Computed values

monoclinic hafnium oxide (space group P21/c), pair made of tin incorporated on the hafnium sublattice and silicon incorporated on the hafnium sublattice, charge +1, spin 1/2, about C1 symmetry, nucleus: O with 1 Si at 1.67 Å and 2 Hf at 2.21 to 2.76 Å, 2.14 Å from the atom with the most spin by HSE06 hybrid DFT → ¹⁷O isotropic hyperfine coupling constant -64.8 MHz, anisotropic ¹⁷O hyperfine coupling constant b (A∥ = a + 2b) -55.8 MHz, C_Q(¹⁷O) 5.73 MHz, η_EFG 0.18, net spin within the atom's Voronoi cell 0.332 electrons, PAW-sphere s spin population of the atom 0.010 electrons